ZnCdSeTe [P3m1, No. 156], neutral V_Se, 36-atom supercell by hybrid DFT (HSE06) => theoretical widest gap near the Fermi level 1.952 eV, theoretical gap between filled and empty levels 1.952 eV
Mg2RbAsSe [I-4m2, No. 119], neutral V_As, (001) biaxial strain ε = -1% (indexed on the ordered crystal's axes), 25 atoms per cell by hybrid DFT (HSE06) => theoretical widest gap near the Fermi level 0.415 eV, theoretical gap between filled and empty levels 0.090 eV, net spin moment of the cell 1 μB, largest spin moment on one atom 0.051 μB